{"formula": "RhScLa2O6", "sg": "P21/c, monoclinic", "xc": "r²SCAN", "elastic constant (C44) [GPa]": 74.6, "elastic constant (C55) [GPa]": 62.0, "elastic constant (C66) [GPa]": 108, "elastic constant (C15) [GPa]": -6.9, "elastic constant (C25) [GPa]": -8.6, "elastic constant (C35) [GPa]": 10.2}
{"formula": "Pd2TbSi", "sg": "Pnma, orthorhombic", "xc": "r²SCAN", "elastic constant (C44) [GPa]": 43.3, "elastic constant (C55) [GPa]": 64.2, "elastic constant (C66) [GPa]": 50.3}